Computed values

A neutral Ti-on-Zr antisite (TiZr) (site 1 of 3) in trigonal Zr5TiN6 [P-3m1] (36 atoms per supercell) was studied in r2SCAN+D3(BJ)-ATM, where its density of states within about 0.4 eV of the Fermi level equals 0.349 states/eV per atom.
A neutral Cr-site vacancy (VCr) in rhombohedral Mn2Cr3FeO8 [R-3m] (28 atoms per supercell) was studied in r2SCAN+rVV10, where its net spin moment of the cell equals 2 μB and its largest spin moment on one atom equals 4.063 μB.
monoclinic Sc2V2AsP3O16 [Cm] was studied in r2SCAN meta-GGA, where its net moment equals 0.2 μB/atom.
The (110) face of orthorhombic SrPtO3 [Cmcm] (6.1 Å thick film) was studied in HSE06 hybrid DFT, where its calculated smallest direct gap equals 1.611 eV.
rhombohedral Sn6SiGe3 [R3m] was studied in r2SCAN meta-GGA, where its energy of formation equals 0.1 eV/atom.
Ta4Pd [P-1] was studied in PET-MAD-S 1.6 (machine-learned potential), where its shear modulus (Hill average) equals 65.32 GPa, its Young's modulus (Hill average) equals 174.5 GPa, its Poisson's ratio (Hill average) equals 0.336, its longitudinal speed of sound in a polycrystal equals 4.087 km/s, its transverse speed of sound in a polycrystal equals 2.031 km/s and its elastic Debye temperature equals 261.8 K.
The (111) surface of L12 Ni3Sn [Pm-3m] (8.5 Å film) was studied in r2SCAN meta-GGA, where its surface energy equals 1.5 J/m2.
Within DFT (PBEsol), the (101) face of tetragonal Pt2AgGa2 [P4/mbm] (10.5 Å thick film) is found to have a density of states within about 0.2 eV of the Fermi level of 0.338 states/eV per atom.
The (110) face of cubic SrLaAgIn [F-43m] (5.5 Å thick film) was studied in HSEsol+SOC (remark: doubtful: it includes the strain energy of another functional's geometry), where its surface energy equals 0.6 J/m2.
Substitutional Au on the Pd site (Au(Pd)) (next to 10 Pd and 2 V) in tetragonal VPd8 [I4/mmm] (1 in every 24 substituted) was studied in DFT (PBEsol), where its density of states within about 0.4 eV of the Fermi level equals 1.019 states/eV per atom.
Within HSE06 hybrid DFT, the (110) face of orthorhombic Fe3Co2Pt4Ni [Pmm2] (8.6 Å thick film) is found to have a work function of 4.8 eV.
orthorhombic Ga3Al2P3Sb2 [Imm2] was studied in r2SCAN+SOC, where its mean electron mass equals 0.34 m_e.
Within HSE06 hybrid DFT, substitutional O on the P site (OP) in orthorhombic Ba2MgP2 [Ibam] (1 in every 12 substituted) is found to have a substitution energy of -0.8 eV.
Within LMBJ, triclinic Al5Ga3N4P4 [P1] is found to have a mean electron mass of 0.47 m_e.
Within GAM, Hf substituting for Zr in ZrTi2InB [P2/m] (1 in 6) is found to have a substitution energy of 0.0 eV.
Within DFT (PBEsol), tetragonal V4CrMn3 [P4/mmm] is found to have a bulk modulus of 258 GPa.
Within r2SCAN+D3(BJ), the (100) surface of NbVB [I4/mmm] (9.9 Å film) is found to have a surface energy of 3.9 J/m2.
The (010) surface of MgLu2TiO6 [P21/c] (8.3 Å film) was studied in HSE03, where its electron affinity equals 2.4 eV.
O substituting for N (site 3 of 3) in Ti4Nb2CN5 [C2/m] (1 in 15) was studied in DFT (PBEsol), where its density of states within about 0.4 eV of the Fermi level equals 0.400 states/eV per atom.
Within rev-vdW-DF2, a neutral Te-on-Sb antisite (TeSb) in orthorhombic AuSbTe2 [Cmmm] (32 atoms per supercell) is found to have a density of states within about 0.4 eV of the Fermi level of 0.511 states/eV per atom.
A neutral Rb vacancy in Rb2CuAuCl6 [I4/mmm] (40-atom cell) was studied in r2SCAN+D4 (remark: doubtful), where its calculated widest gap near the Fermi level equals 0.447 eV and its calculated gap between filled and empty levels equals 0.000 eV.
The (100) face of tetragonal HfZrTa2Si2 [I4mm] (9.5 Å thick film) was studied in DFT (PBEsol), where its work function equals 4.1 eV.
Within MS0, a (110) film of Ir4Zn5 (≈11-Å-thick layer, film plane {100} in the underlying cubic frame) is found to have a work function of 5.2 eV.
Within MACE-MPA-0 (machine-learned potential), Mg on a lattice site (MgNi) in fcc Ni (1 in every 27 substituted) is found to have a substitution energy of 0.0 eV.